crystal & space group & case & functional & result \\
\hline
face-centered cubic platinum & - & biaxially strained by -1% in the (001) plane & MEAM (force field) & energy difference ΔE with respect to the unstrained lattice 2.526 meV/atom; half-trace of the in-plane stress tensor (compression negative) -2.768 GPa \\
cubic indium nitride & - & biaxially strained by +1% in the (111) plane & PET-MAD-S 1.6 (machine-learned potential) & energy difference ΔE with respect to the unstrained lattice 2.800 meV/atom; half-trace of the in-plane stress tensor (compression negative) 2.767 GPa \\
ordered Sn$_{0.5}$Ge$_{1.5}$SiN$_{4}$ & Pm & biaxially strained by +1% in the (001) plane & PET-OMat-S (machine-learned potential) & energy difference ΔE with respect to the unstrained lattice 2.009 meV/atom; half-trace of the in-plane stress tensor (compression negative) 2.546 GPa \\
Cu2ZnSnS4 & I-4 & -2.4% biaxial strain in the (001) plane, other dimensions held & PET-OMat-S (machine-learned potential) & energy difference ΔE with respect to the unstrained lattice 11.35 meV/atom; half-trace of the in-plane stress tensor (compression negative) -3.954 GPa \\
calcite-type lutetium borate & - & biaxially strained by +2% in the (0001) plane & CHGNet 0.3.0 (machine-learned potential) & energy difference ΔE with respect to the unstrained lattice 6.924 meV/atom; half-trace of the in-plane stress tensor (compression negative) 4.970 GPa \\
HfO$_{8}$SnZr$_{2}$ & Amm2 & strained +6.75% in shear between [001] and [100] & DFT-PBEsol & energy difference ΔE with respect to the unstrained lattice 1.962 meV/atom; shear stress 1.419 GPa \\
ordered LiTa$_{0.5}$Nb$_{0.5}$O$_{3}$ & R$\bar{3}$ & under uniaxial strain of -1% in the [1$\bar{1}$00] direction & DFT-PBEsol & energy difference ΔE with respect to the unstrained lattice 0.881 meV/atom; applied uniaxial stress (σ > 0 for tension) -2.236 GPa \\
Sn2Al & I4/mmm & -4.5% uniaxial strain along [110], other dimensions held & SevenNet-l3i5 (machine-learned potential) & energy difference ΔE with respect to the unstrained lattice 9.173 meV/atom; applied uniaxial stress (σ > 0 for tension) -2.841 GPa \\
CrCsP$_{2}$Se$_{7}$ & C2 & under uniaxial strain of +0.5% in the [100] direction & MACE-MPA-0 (machine-learned potential) & energy difference ΔE with respect to the unstrained lattice 0.088 meV/atom; applied uniaxial stress (σ > 0 for tension) 0.178 GPa \\
WSeTe & - & sheet, +1% biaxial strain in its plane & DFT-PBE & energy difference ΔE with respect to the unstrained lattice 2.092 meV/atom; avg. in-plane σ$_{2D}$ (tension > 0) 1.157 N/m \\
Hf$_{2}$O$_{8}$ScTa & I$\bar{4}$ & biaxially strained by +2% in the (001) plane & PET-OMat-S (machine-learned potential) & energy difference ΔE with respect to the unstrained lattice 11.94 meV/atom; half-trace of the in-plane stress tensor (compression negative) 8.255 GPa \\
Bi$_{2}$Ge$_{2}$Te$_{5}$ & Cm & +2% biaxial strain in (100), no Poisson relaxation & DFT-PBE & energy difference ΔE with respect to the unstrained lattice 6.350 meV/atom; half-trace of the in-plane stress tensor (compression negative) 1.428 GPa \\
ordered In$_{0.75}$Ga$_{0.25}$N & P3m1 & biaxially strained by +1.5% in the (0001) plane & PBEsol+D3(BJ) & energy difference ΔE with respect to the unstrained lattice 5.059 meV/atom; half-trace of the in-plane stress tensor (compression negative) 3.995 GPa \\
rock-salt lanthanum antimonide & - & biaxially strained by +2% in the (001) plane & DFT-PBEsol & energy difference ΔE with respect to the unstrained lattice 11.53 meV/atom; half-trace of the in-plane stress tensor (compression negative) 2.749 GPa \\
zinc-blende InAs & F-43m & +6.75% shear strain between [001] and [110] & PBE+D3(BJ) & energy difference ΔE with respect to the unstrained lattice 13.78 meV/atom; shear stress 2.295 GPa \\
K$_{2}$La$_{2}$O$_{10}$Ti$_{3}$ & I4/mmm & biaxially strained by +1.6% in the (110) plane & MACE-MPA-0 (machine-learned potential) & energy difference ΔE with respect to the unstrained lattice 3.901 meV/atom; half-trace of the in-plane stress tensor (compression negative) 2.759 GPa \\